The (11-20) face of Sc4Zn3Al (R-3m) (4.7 Å film) was studied in DFT-r2SCAN, where its surface energy equals 1.4 J/m2.
Within MS1, the (110) surface of Heusler NbNi2Ga (Fm-3m) (6.3 Å film) (remark: doubtful: it includes the strain energy of another functional's geometry) is found to have a surface energy of 2.1 J/m2.
Within MACE-MPA-0 (machine-learned potential), the (001) surface of SrSeO4 (P21/c) (10.4 Å film) is found to have a surface energy of 0.4 J/m2.
The (11-20) face of Ru3Ir2Ni (P3m1) (5.4 Å film) was studied in DFT-r2SCAN, where its surface energy equals 3.3 J/m2.
Within r2SCAN+SOC, the (010) face of AgGa4Al3 (C2/m) (4.3 Å film) (remark: doubtful: it includes the strain energy of another functional's geometry) is found to have a surface energy of 0.7 J/m2.
The (11-20) face of La5NS4 (R-3m) (7.9 Å film) was studied in r2SCAN+SOC (remark: doubtful: it includes the strain energy of another functional's geometry), where its surface energy equals 1.1 J/m2.
Within DFT (LDA), the (11-20) face of MgCdZn2Te4 (R3m) (4.4 Å film) (remark: doubtful: it includes the strain energy of another functional's geometry) is found to have a surface energy of 0.4 J/m2.
Within r2SCAN+SOC, the (10-10) surface of Mg3Ru2PtSn3 (P-62m) (19.4 Å film) (remark: doubtful: it includes the strain energy of another functional's geometry) is found to have a surface energy of 1.2 J/m2.
The (110) face of Zn2SnO4 (dizinc stannate) (Cmmm) (4.8 Å film) was studied in DFT-r2SCAN, where its surface energy equals 0.6 J/m2.
Within DFT-r2SCAN, the (010) surface of MgZn2O3 (Pmn21) (9.6 Å film) is found to have a surface energy of 1.5 J/m2.
Within DFT-PBEsol, the (11-20) surface of TaW2MoP4 (P-6m2) (4.8 Å film) is found to have a surface energy of 2.5 J/m2.
The (010) face of CoCrP2 (P21/m) (9.2 Å film) was studied in DFT-PBEsol, where its surface energy equals 2.3 J/m2.
Within HSEsol, the (001) face of YAu2 (I4/mmm) (13.4 Å film) (remark: doubtful: it includes the strain energy of another functional's geometry) is found to have a surface energy of 1.6 J/m2.
Within DFT-PBEsol, the (10-10) face of La3NiSn (P63/mmc) (12.8 Å film) is found to have a surface energy of 0.7 J/m2.
Within DFT-HSE06, the (001) face of Y4Ge2N (I4/mmm) (7.5 Å film) (remark: doubtful: it includes the strain energy of another functional's geometry) is found to have a surface energy of 0.9 J/m2.
The (100) face of Mg2AgGaS4 (I-42m) (11.4 Å film) was studied in DFT-PBEsol, where its surface energy equals 0.9 J/m2.
Within DFT-r2SCAN, the (0001) surface of Pd3Se2 (R32) (7.8 Å film) (remark: doubtful: it includes the strain energy of another functional's geometry) is found to have a surface energy of 1.0 J/m2.
The (11-20) face of HfNb2VN4 (P3m1) (5.9 Å film) was studied in DFT-r2SCAN, where its surface energy equals 2.4 J/m2.
The (100) surface of NaFeP (P4/nmm) (11.3 Å film) was studied in DFT-PBEsol, where its surface energy equals 1.3 J/m2.
The (11-20) face of FeCo5Pd2 (P3m1) (5.1 Å film) was studied in DFT-r2SCAN, where its surface energy equals 2.0 J/m2.
The (001) surface of Sr2IrN2 (I4/mmm) (18.6 Å film) was studied in DFT-HSE06 (remark: doubtful: it includes the strain energy of another functional's geometry), where its surface energy equals 0.7 J/m2.
The (110) face of Mg2RhAu (P4/mmm) (6.9 Å film) was studied in r2SCAN+D3(BJ)-ATM, where its surface energy equals 1.5 J/m2.
Within PBEsol+SOC, the (110) face of NiVO4 (C2/c) (4.5 Å film) (remark: doubtful: it includes the strain energy of another functional's geometry) is found to have a surface energy of 0.3 J/m2.
Within DFT-PBEsol, the (100) surface of CsTlCu2Cl4 (I222) (7.4 Å film) is found to have a surface energy of 0.1 J/m2.